Measurements on Ta2VO6 (P42/mnm) find a = 4.758, c = 9.159 Å (trirutile). Within r²SCAN, Ta2VO6 (P42/mnm, #136) (remark: not the ground state) is found to have a unit cell dimension a of 4.773 Å, a c-axis lattice parameter of 9.105 Å, a density ρ of 8.146 g/cm^3 and a mean nearest-neighbour (NN) spacing of 1.996 Å.